## Pd$_3$VS$_4$ (space group P-43m, #215)
r2SCAN results
shortest V–S distance: 2.21 Å
shortest Pd–S distance: 2.38 Å

## HfNb$_2$Mn$_3$ (space group P4/mmm, #123)
r2SCAN results
calculated band gap: 0.00 eV

## Rb$_3$Y$_3$NpO$_8$ (space group R-3m, #166)
r2SCAN results
Np-site μ$_{spin}$ magnitude (incl. SOC): 2.45 Bohr magnetons
total spin magnetic moment with spin-orbit coupling: 2.86 μB per formula unit

## GaCrTe3 (space group Pnma)
r²SCAN+rVV10 results
magnitude of C$_Q$(Cr): 3.46 MHz
highest Cr NQR frequency: 1.85 MHz

## MgCr2Se4 (space group Fd-3m)
r2SCAN results
average QTAIM atomic volume of Mg: 6.9 Å³
average QTAIM atomic volume of Cr: 10.9 Å³
average QTAIM atomic volume of Se: 31.3 Å³

## Eu$_2$H$_3$Cl (space group P-3m1, #164)
r2SCAN results
C$_{11}$: 91.2 GPa
C$_{12}$: 30.5 GPa
C$_{13}$: 21.0 GPa
C$_{33}$: 72.4 GPa
C$_{44}$: 29.1 GPa
C$_{14}$: 11.1 GPa

## K$_2$Cu(SeO$_3$)$_2$ (space group C2/m, #12)
r2SCAN results
magnetization M: 0.00 Bohr magnetons per atom

## Ta$_3$Mo$_2$ (space group I4/mmm, #139)
r2SCAN results
V$_{zz}$(Mo): 0.41 ×10²¹ V/m²
asymmetry parameter η of the Mo EFG tensor: 0.00
magnitude of C$_Q$(Mo): 0.218 MHz
highest Mo NQR frequency: 0.065 MHz